Mn2VSn (space group Fm-3m); PBEsol; maximum local magnetic moment: 0.74 μ_B; spontaneous magnetization: 0.21 T; magnitude of the spin polarization at the Fermi level: 87 %
CoZrF6 (space group Amm2); r²SCAN+U; maximum local magnetic moment: 2.66 μ_B; spontaneous magnetization: 0.00 T; min(E_non-FM) − EFM: 0.0 meV per magnetic atom
GeVF6 (space group R-3); r²SCAN+U (remark: the magnetic order is undecided); maximum local magnetic moment: 2.31 μ_B; spontaneous magnetization: 0.36 T; min(E_non-FM) − EFM: 0.0 meV per magnetic atom
Cs2CuCrF6 (space group Fm-3m); r²SCAN+U; maximum local magnetic moment: 2.48 μ_B; spontaneous magnetization: 0.00 T; min(E_non-FM) − EFM: -1.2 meV per magnetic atom
CeGdNiCu (space group Amm2); r²SCAN; maximum local magnetic moment: 7.20 μ_B; spontaneous magnetization: 1.18 T; magnitude of the spin polarization at the Fermi level: 28 %; min(E_non-FM) − EFM: 10 meV per magnetic atom
Li3NiF6 (space group C2/m); r²SCAN+U (remark: the magnetic order is undecided); maximum local magnetic moment: 1.73 μ_B; spontaneous magnetization: 0.12 T; min(E_non-FM) − EFM: 0.0 meV per magnetic atom
CuBeS2 (space group I-42d); r²SCAN (remark: the magnetic order is undecided); maximum local magnetic moment: 0.19 μ_B; spontaneous magnetization: 0.08 T; magnitude of the spin polarization at the Fermi level: 5 %; min(E_non-FM) − EFM: 3.2 meV per magnetic atom
Mn4ThN4 (space group I4/m); r²SCAN+rVV10; maximum local magnetic moment: 3.31 μ_B; spontaneous magnetization: 0.00 T; magnitude of the spin polarization at the Fermi level: 0.0 %; min(E_non-FM) − EFM: -358 meV per magnetic atom